{"formula": "orthorhombic Mg1 Se1 Te4 Zn4", "sg": "Imm2", "case": "ε = +2.4% along [001], all other strain components zero", "xc": "DFT-PBEsol", "strain energy [meV/atom]": 3.330, "stress along the uniaxial loading direction (positive for tension) [GPa]": 1.587}
{"formula": "Zn2SiGeSe6", "sg": "R3", "case": "-0.75% uniaxial strain along [0001]", "xc": "rVV10", "strain energy [meV/atom]": 0.150, "stress along the uniaxial loading direction (positive for tension) [GPa]": -0.279}